Formula	Space group	Method	Result
Sc₁₂Co₄Ru₃	#71	r2SCAN	density 5.02 g cm⁻³; signed distance to the hull of all other phases (positive above) 167 meV atom⁻¹; cohesive energy E_c 4.73 eV per atom; electronic DOS g(E_F) 0.80 per eV per atom
YCuSi	#194	PBEsol, quasi-harmonic to first order	axial thermal expansivity in the c direction at 300 K from DFT-PBEsol 2.4 ppm/°C
Mn₂VSe₃	#193	r2SCAN	volume per atom 19.4 Å^3/atom
Cu₂(SO₄)₃	#148	r2SCAN	maximum local moment m_max 1.04 μ_B; μ_0M_s 0.23 T; lowest energy among non-FM spin configurations, referenced to FM 8.2 meV per magnetic atom